DFT results

LuMn5Bi6 (R-3m, No. 166) by DFT (r2SCAN) -> magnetic moment per atom 1.67 μ_B/atom
Mn4CrS5 (C2221) by r2SCAN+rVV10 -> largest atomic magnetic moment 4.13 μ_B, μ0M 0.00 T, energy change from FM to the most stable non-FM ordering -184 meV per magnetic atom
Fe7Ge (Im-3m, No. 229) by DFT (r2SCAN) -> magnetic moment per atom 2.26 μ_B/atom
Mn4FeCoAl2 (P-4m2, No. 115) by r2SCAN+rVV10 -> largest atomic magnetic moment 3.51 μ_B, μ0M 0.21 T, magnitude of the spin polarisation of the Fermi-level density of states 34 %, energy change from FM to the most stable non-FM ordering -193.6 meV per magnetic atom
CsBaCrF5 (I4/mmm, No. 139) by r2SCAN+U+rVV10 -> average volume per atom 17.9 Å³/atom
Ra2P2S6 (P21/c, No. 14) by r2SCAN+rVV10 -> magnetic moment per atom 0.00 μ_B/atom
WSeF4 (I4mm) by r2SCAN+D4 -> magnetic moment per atom 0.00 μ_B/atom
NiPt3O6 (Cmmm), element: Ni by PBEsol+U+V (U and V by linear response) -> highest PBEsol+U+V on-site magnetic moment 1.74 μ_B
Cs2TaVBr6 (P-3m1) by r2SCAN+U+rVV10 -> calculated smallest direct band-gap energy Eg,dir 1.33 eV
ordered SrZr0.5Ti0.5O3 (I4/m, No. 87) by DFT (r2SCAN) -> density 5.28 g/cc, energy relative to competing phases 14 meV atom⁻¹, cohesion energy 6.61 eV per atom
Rb2CaMgF6 (Fm-3m, No. 225) by DFT (PBE) -> density 3.62 g/cc, energy relative to competing phases -9 meV atom⁻¹, cohesion energy 4.54 eV per atom
Sr3La2Mn2O9 (I4mm, No. 107) by DFT (r2SCAN) -> average volume per atom 14.1 Å³/atom
K2CoTiO4 (C2/m, No. 12) by r2SCAN+U -> largest atomic magnetic moment 2.59 μ_B, μ0M 0.00 T, energy change from FM to the most stable non-FM ordering -1.5 meV per magnetic atom
Y2NiAu (Amm2, No. 38), no spin by DFT (r2SCAN) -> formation energy -0.64 eV per atom
RbFe2As2 (I4/mmm, No. 139) by r2SCAN+rVV10 -> average volume per atom 22.3 Å³/atom
CaLuIr3Si (R-3m, No. 166) by DFT (r2SCAN) -> formation energy -0.87 eV per atom